Computed values

Crystal, Symmetry, Case, Method, Result
SrPb2Te3, Immm, -, LDA, average electron effective mass 0.15 m₀
HfNiP, P63/mmc, "(11-20) surface, 5.5 Å film", PET-OMat-S (machine-learned potential), γ_surf 1.95 J m⁻²